formula & symmetry & system & theory & remark & isotropic ⁶⁹Ga hyperfine coupling a [MHz] & axial ⁶⁹Ga hyperfine coupling b (A∥ = a + 2b) [MHz] \\
\hline
wurtzite GaN & P63mc & Zn on Ga's site next to Zn on Ga's site, charge -1, spin 1/2, about Cs symmetry, nucleus: Ga with 4 N at 1.92 to 1.96 Å, 3.69 Å from the atom with the most spin, mean of 2 alike & hybrid DFT (HSE06) & the isotropic part lacks core polarization & -18.4 & 0.39 \\